compound; space group; case; functional; remark; result
second intermediate species in hydrolytic Si–N bond scission aided by H3PO4 in Si(NHSiH3)3-NH2 (a molecular model of silicon nitride) in aqueous medium; -; "3 further explicit waters, etchant at 1 mol/L, associative path; at this point: adduct"; B3LYP-D4/C-PCM; -; "Si–N(leaving group) distance 2.039 Å; new Si–O bond length 1.754 Å; ∠(new ligand–central atom–leaving group) 178 deg"
α-cristobalite SiO2(101) with 4.9 F per nm²; -; etch step (*O)3SiF + COF2(g) → (*O)2SiF2 + *OCOF (COF2 breaking the Si-O back bond), 1.63 nm² cell; transition-state theory on HSE06-D3(BJ)//r2SCAN+rVV10; r2SCAN+rVV10 missed its lab check on barriers; "log10 of the elementary-step rate per free surface site in s⁻¹ from the gas at p = 1 Torr and T = 25 °C -32.0; log10 of the elementary-step rate per free surface site in s⁻¹ from the gas at p = 1 Torr and T = 250 °C -18.0; log10 of the elementary-step rate per free surface site in s⁻¹ from the gas at p = 1 Torr and T = 600 °C -10.3; log₁₀[k(25 °C)/s⁻¹] for reaction from the adsorbed complex -25.1; log₁₀[k(250 °C)/s⁻¹] for reaction from the adsorbed complex -9.8"
the reaction AlBrI3* → AlI3* + Br* on Al-terminated γ-TiAl(110); -; -; harmonic transition-state theory on rev-vdW-DF2; "this method missed its lab check on barriers; a reactant or product has no intact minimum"; "decadic logarithm of the forward rate coefficient in s⁻¹ at 200 °C 6.8; decadic logarithm of the forward rate coefficient in s⁻¹ at 300 °C 7.7; decadic logarithm of the forward rate coefficient in s⁻¹ at 400 °C 8.4"
baddeleyite (ZrO2); -; magnesium on the zirconium site (Mg_Zr), minimum-energy configuration at every charge state; HSE; not checked against measurements; "formation energy change ΔE_form at the VBM for defect charge -2 and a -1.5% hydrostatic change in cell volume 30 meV; formation energy change ΔE_form at the VBM for defect charge -2 and a +1.5% hydrostatic change in cell volume -2 meV; strain-induced shift in formation energy under -2% in-plane biaxial strain on (001), q = -2, EF = E_VBM 195 meV; strain-induced shift in formation energy under +2% in-plane biaxial strain on (001), q = -2, EF = E_VBM -125 meV; change in defect formation energy at -1% strain under uniaxial stress along [100], charge state -2, Fermi level at the VBM 76 meV; change in defect formation energy at +1% strain under uniaxial stress along [100], charge state -2, Fermi level at the VBM -74 meV"
Al(CH3)Cl2* → Al(CH3)Cl* + Cl* on Al/Ni-terminated NiAl(110); -; -; rev-vdW-DF2; this method missed its lab check; "energy barrier for the surface reaction from the adsorbed initial state 0.37 eV; Ea,app (from the gas-phase reactant) -1.17 eV"
reaction SiH3OC(CH3)(CHC(CH3)(O))* → SiH2OC(CH3)(CHC(CH3)(O))* + H* on Sc/Si-terminated ScSi(010) (axes c < a < b); -; -; harmonic transition-state theory on optB88-vdW//rev-vdW-DF2; "the same calculation in rev-vdW-DF2 missed its lab check on barriers; the program warned about an electronic state; it probably has a faster way to split"; log10 of the reverse rate constant in s⁻¹ at 300 °C, per site at unit coverages 7.5
4H-SiC; -; chlorine on the carbon site (Cl_C), minimum-energy configuration at every charge state; DD-r2SCAN; "the spin is unsure; not checked against measurements"; "relaxation volume in charge state +1 with the Fermi level at the valence band maximum 11.8 Å^3; relaxation volume ΔV_rel of the +1 charge state, Fermi energy at the conduction band edge 12.2 Å^3; formation energy shift per percent of tensile biaxial (001) strain, q = +1, at EF = EV -375 meV/%; rate of change of the formation energy with uniaxial-stress tensile strain along [100], q = +1, Fermi energy at the valence band edge, lowest value over orientations -163 meV/%; formation energy change per unit tensile strain under [100] uniaxial stress, highest value over orientations, q = +1, EF at the valence band maximum -122 meV/%"
SiH(ads) → H(ads) + Si(ads) on PtSi(011) (Si termination, cell axes b < a < c); -; -; r2SCAN+rVV10//rev-vdW-DF2; not checked against measurements; ΔE_rxn (species adsorbed separately) -0.53 eV
Ru(acac)2 adsorbed on Ru(0001) precovered with 15.7 Si per nm²; -; 1.59 nm² cell, acac: acetylacetonate; r2SCAN+rVV10//rev-vdW-DF2; "the same calculation in rev-vdW-DF2 missed its lab check on clean surfaces; the search may have missed a lower arrangement of the layer"; E_form using solid Ru and CH4, H2O and H2 gases as references 9.11 eV
gaseous HfOBr⁺; -; singlet, cation of: bromooxohafnium; ωB97X-D3(BJ); -; "hafnium–oxygen distance 1.701 Å; hafnium–bromine distance 2.414 Å; bromine–hafnium–oxygen angle 108 deg"
ZnInGaO4; R3m, No. 160; antimony on the zinc site (Sb_Zn), ordered structure, +1 charge state, defect concentration 1×10²⁰ cm⁻³, electron-phonon scattering neglected; r2SCAN + T-matrix and Boltzmann transport; "this method missed its lab check on dopants that give free carriers; the defect's scattering is probably a little low; the real, disordered material conducts heat much less well"; "mean inverse phonon lifetime at 0.5 THz from defect-induced force-constant changes alone 0.63 ns⁻¹; mean inverse phonon lifetime at 1 THz from defect-induced force-constant changes alone 18 ns⁻¹; mean inverse phonon lifetime at 1.5 THz from defect-induced force-constant changes alone 300 ns⁻¹; mean inverse phonon lifetime at 2 THz from defect-induced force-constant changes alone 170 ns⁻¹; mean inverse phonon lifetime at 3 THz from defect-induced force-constant changes alone 65 ns⁻¹; mean inverse phonon lifetime at 4 THz from defect-induced force-constant changes alone 53 ns⁻¹"
Al3Sc; -; (132)-oriented surface, L12 structure, unreconstructed, vicinal to (111), second lowest-energy edge termination in PBEsol at midway chemical potentials, whose least coordinated atom is Al with 6 neighbours, with 0.33 fewer Sc atoms per period than the crystal and its terraces would have; LDA on rescaled PBEsol geometries; not checked against measurements; surface energy per unit area (chemical potentials midway between the pure elements' limits) 1.80 J m-2